Within r²SCAN, Mn substituting for Rh at the Σ3 (111)[1-10] symmetric tilt grain boundary in CsCl-type RhAl (substituting on the most open Rh site, one solute atom per 0.61 nm²) (remark: not checked against measurements) is found to have a solute binding energy relative to a substitutional site in bulk RhAl, negative if bound of -0.40 eV.